{"formula": "ScZr2Po6", "sg": "P-31m", "xc": "r2SCAN+rVV10", "formation energy [eV atom⁻¹]": -0.80}
{"formula": "Pb2LiSe6", "sg": "I4/mcm, #140", "xc": "r2SCAN+rVV10", "formation energy [eV atom⁻¹]": -0.47}
{"formula": "YPt2", "sg": "Fd-3m", "xc": "DFT (PBEsol)", "formation energy [eV atom⁻¹]": -1.10}
{"formula": "Ra2PdAg", "sg": "Fm-3m", "xc": "r2SCAN+rVV10", "formation energy [eV atom⁻¹]": -0.25}
{"formula": "Bi3O2Cl5", "sg": "P-1, #2", "xc": "HSE06+D3", "formation energy [eV atom⁻¹]": -1.23}
{"formula": "Mo3Sc2O12", "sg": "Pbcn, #60", "xc": "r2SCAN meta-GGA", "formation energy [eV atom⁻¹]": -2.67}
{"formula": "OsMo2B2", "sg": "P4/mbm, #127", "xc": "r2SCAN meta-GGA", "formation energy [eV atom⁻¹]": -0.27}
{"formula": "ZrLaN2", "sg": "R-3m, #166", "xc": "r2SCAN meta-GGA", "formation energy [eV atom⁻¹]": -1.76}
{"formula": "NiGeTe", "sg": "Pca21, #29", "xc": "r2SCAN meta-GGA", "formation energy [eV atom⁻¹]": -0.12}
{"formula": "Zr2KS2", "sg": "R-3m, #166", "case": "non-spin-polarized", "xc": "r2SCAN meta-GGA", "formation energy [eV atom⁻¹]": -1.35}
{"formula": "ThCuNSe", "sg": "P4/nmm, #129", "xc": "r2SCAN+rVV10", "formation energy [eV atom⁻¹]": -1.48}
{"formula": "wurtzite ZnO", "sg": "P63mc", "xc": "HSE06 hybrid DFT", "formation energy [eV atom⁻¹]": -1.54, "lab value": "formation enthalpy = -350.46 kJ/mol (single crystal, 298.15 K, calorimetry)"}